Simulation summary

r2SCAN meta-GGA gives a Ge dangling bond (backed by two Ge and one O) with added OH near the interface of HfO2 on Ge(001) (at a depth of 0.3 Å in Ge, measured from interface 2 between its lower (001) face and HfO2) (remark: one site in one model; the site was built around H, so may be tight; a lower structure may be missing; the passivant also bonds to other atoms; includes a wider rearrangement of the stack; not checked against measurements) a binding energy (positive if bound) relative to a free OH radical, charge 0 before and after of 4.06 eV, a binding energy (positive if bound) relative to a free OH radical (Fermi level at the VBM of Ge) of 3.90 eV, a binding energy (positive if bound) relative to a free OH radical (Fermi level at mid-gap of Ge) of 3.77 eV and a binding energy (positive if bound) relative to a free OH radical (Fermi level at the CBM of Ge) of 3.64 eV.

HISS gives a Si dangling bond (backed by three O) with added OH near the interface of nitrided SiO2 on Si(001) (distance from interface 1 into the amorphous SiO2: 5.9 Å) (remark: one site in one model; the site was built around H, so may be tight; a lower structure may be missing; not checked against measurements) a binding energy (positive if bound) relative to a free OH radical, charge 0 before and after of 5.69 eV, a binding energy (positive if bound) relative to a free OH radical (Fermi level at the VBM of Si) of 5.31 eV, a binding energy (positive if bound) relative to a free OH radical (Fermi level at mid-gap of Si) of 5.69 eV and a binding energy (positive if bound) relative to a free OH radical (Fermi level at the CBM of Si) of 5.69 eV.

HSE06 hybrid DFT gives a C dangling bond (backed by three Si) with added OH near the interface of SiO2 on the polar faces of 4H-SiC (1.0 Å into the 4H-SiC from interface 2, the C face, (000-1), of 4H-SiC against SiO2) (remark: one site in one model; the site was built around H, so may be tight; a lower structure may be missing; not checked against measurements) a binding energy (positive if bound) relative to a free OH radical, charge 0 before and after of 3.00 eV, a binding energy (positive if bound) relative to a free OH radical (Fermi level at the VBM of 4H-SiC) of 3.00 eV, a binding energy (positive if bound) relative to a free OH radical (Fermi level at mid-gap of 4H-SiC) of 3.00 eV and a binding energy (positive if bound) relative to a free OH radical (Fermi level at the CBM of 4H-SiC) of 1.63 eV.

HSE06 hybrid DFT predicts that a Si dangling bond (backed by two Si and one O) with added OH near the interface of Al2O3 on Si(001) (at a depth of 0.6 Å in Si, measured from interface 2 between its lower (001) face and Al2O3) (remark: one site in one model; the site was built around H, so may be tight; a lower structure may be missing; the passivant also bonds to other atoms; not checked against measurements) has a binding energy (positive if bound) relative to a free OH radical, charge 0 before and after of 5.10 eV, a binding energy (positive if bound) relative to a free OH radical (Fermi level at the VBM of Si) of 4.80 eV, a binding energy (positive if bound) relative to a free OH radical (Fermi level at mid-gap of Si) of 5.05 eV and a binding energy (positive if bound) relative to a free OH radical (Fermi level at the CBM of Si) of 4.48 eV.

r2SCAN meta-GGA predicts that a Ga dangling bond (backed by three As) with added OH near the interface of Al2O3 on In0.5Ga0.5As(110) (depth 0.8 Å in In0.5Ga0.5As, interface 2 = lower (110) In0.5Ga0.5As face meeting Al2O3) (remark: one site in one model; the site was built around H, so may be tight; a lower structure may be missing; the passivant also bonds to other atoms; includes a wider rearrangement of the stack; not checked against measurements) has a binding energy (positive if bound) relative to a free OH radical, charge 0 before and after of 5.39 eV, a binding energy (positive if bound) relative to a free OH radical (Fermi level at the VBM of In0.5Ga0.5As) of 4.48 eV, a binding energy (positive if bound) relative to a free OH radical (Fermi level at mid-gap of In0.5Ga0.5As) of 4.57 eV and a binding energy (positive if bound) relative to a free OH radical (Fermi level at the CBM of In0.5Ga0.5As) of 4.67 eV.

r2SCAN meta-GGA gives a Si dangling bond (backed by two Si and one O) with added OH near the interface of HfO2 on Si(001) (distance from interface 1 0.5 Å, within Si, upper (001) face adjoining HfO2) (remark: one site in one model; the site was built around H, so may be tight; a lower structure may be missing; not checked against measurements) a binding energy (positive if bound) relative to a free OH radical, charge 0 before and after of 5.30 eV, a binding energy (positive if bound) relative to a free OH radical (Fermi level at the VBM of Si) of 5.30 eV, a binding energy (positive if bound) relative to a free OH radical (Fermi level at mid-gap of Si) of 5.30 eV and a binding energy (positive if bound) relative to a free OH radical (Fermi level at the CBM of Si) of 5.30 eV.

HISS predicts that a Si dangling bond (backed by two Ge and one Si) with added OH near the interface of HfO2/SiO2 on Si0.75Ge0.25(001) strained to Si (depth 0.6 Å in Si0.75Ge0.25, interface 4 = lower (001) Si0.75Ge0.25 face meeting SiO2) (remark: one site in one model; the site was built around H, so may be tight; a lower structure may be missing; not checked against measurements) has a binding energy (positive if bound) relative to a free OH radical, charge 0 before and after of 4.31 eV, a binding energy (positive if bound) relative to a free OH radical (Fermi level at the VBM of Si0.75Ge0.25) of 4.31 eV, a binding energy (positive if bound) relative to a free OH radical (Fermi level at mid-gap of Si0.75Ge0.25) of 4.31 eV and a binding energy (positive if bound) relative to a free OH radical (Fermi level at the CBM of Si0.75Ge0.25) of 3.95 eV.